| Compound | Space group | Case | Functional | Remark | Result |
|---|---|---|---|---|---|
| C7H5As | Pc, #7 | - | PET-OMAD-S+D3(BJ) (machine-learned potential) | - | shear modulus (Hill average) 3.61 GPa; Young's modulus (Hill average) 9.53 GPa; Poisson's ratio (Hill average) 0.319 |
| Bi1 Mn1 O4 | I41/amd, #141 | spiral magnetic structure, 90° turn angle | HSE06 hybrid DFT | - | calculated band gap 1.20 eV |
| Fe4 Mo1 Ti6 W1 | I4/mmm, #139 | - | DFT (PBEsol) | - | calculated band gap 0.00 eV |
| Ba3Bi2As4 | C2/c | on the lattice of Ba3Bi2P4 | HSE06 hybrid DFT | doubtful: the k-points may have missed a band edge, or a crossing of bands | calculated smallest direct gap 0.255 eV |
| Bi2O2Se | I4/mmm | -1.6% uniaxial strain along [100] | PET-OMat-S (machine-learned potential) | - | energy relative to the unstrained cell 1.843 meV/atom; uniaxial stress, positive in tension -1.758 GPa |
| Cu4 Ir1 Ta1 | F-43m, #216 | - | mBEEF | - | formation energy -0.13 eV/atom |
| Cr1 Fe5 Pd1 | R3m, #160 | - | SOGGA11 | doubtful: it includes the strain energy of another functional's geometry | formation energy 0.18 eV/atom |
| LaCuTiO4 | P4/nmm | at 9 GPa | HSE06 hybrid DFT | - | calculated band gap 2.76 eV |
| BaCu2Ga5 | Immm | - | DFT (PBEsol) | - | bulk modulus 69 GPa |
| Hf1 Na1 Nb1 O6 Sr1 | F-43m, #216 | - | r2SCAN meta-GGA | - | electron effective mass 0.52 m_e |
| C34H44 | P-1, #2 | 3 GPa | HSE06+D3 | - | density 1.372 g/cm³; mean distance to the nearest neighbour 1.125 Å; shortest distance from H to its first shell of neighbours 1.075 Å; longest distance from H to its first shell of neighbours 1.096 Å; change in volume -14.71 % |
| NbAu7 | Fm-3m | - | SCAN | doubtful: a missing or small moment may come from starting with too little spin, or none | density of states within about 0.2 eV of the Fermi level 1.020 states/eV per atom |